Calculated properties

Calculations on Er2Ru2Pb [Cmmm] with DFT (r2SCAN) yield a formation energy of -0.4 eV per atom.
With r2SCAN+rVV10, we obtain for Ca1 Ir1 Th1 [#216] a net magnetic moment of 0.0 μB per atom.
Calculations on a (110) slab of L21 Pd2ZrAl with DFT (r2SCAN) yield a surface energy of 1.5 J/m².
Calculations on Mg1 O4 Rh1 Sc1 [#74] with DFT (r2SCAN) yield a formation energy of -2.5 eV per atom.
With DFT (r2SCAN), we obtain for Mg2 Sc1 [#65] a density of 2.25 g/cm³, an energy above competing phases of 10 meV/atom, a cohesive energy of 2.51 eV/atom and a states at Fermi level of 0.77 per eV per atom.
Calculations on the (010) surface of W7B2 [Cmmm] with RPBE (remark: on (010), nearest to B) yield an energy of N2's fragments side by side in RPBE of -1.23 eV.
Calculations on GaAs–GaP alloy (20% GaP) doped with Mg to 10^19.2 cm⁻³, grown at 1000 °C, anion share 0.8 and a hydrogen partial pressure of 10^−1.5 bar, with a post-growth anneal at 375 °C with HSE (33% exact exchange) defect energies in mass action yield a supersaturation of -0.0479 eV.
Calculations on Ba3 F14 Ni2 [#12] with r2SCAN, on the structure from r2SCAN+U yield an electronic permittivity in r2SCAN of 2.86.
Calculations on Cl3 Cu1 K1 Tl1 [#63] with rev-vdW-DF2 yield a formation energy of -1.3 eV per atom.
Calculations on Hf1 Mo1 S1 [#129] with r2SCAN+rVV10 yield a net magnetic moment of 0.0 μB per atom.
Calculations on Cl1 Cu1 O2 Sr2 [#166] with r2SCAN+rVV10 yield a density of 4.05 g/cm³, an energy above competing phases of 30 meV/atom and a cohesive energy of 4.92 eV/atom.
With DFT (r2SCAN), we obtain for glaserite-type K3Na(SeO4)2 [P-3m1] a net magnetic moment of 0.0 μB per atom.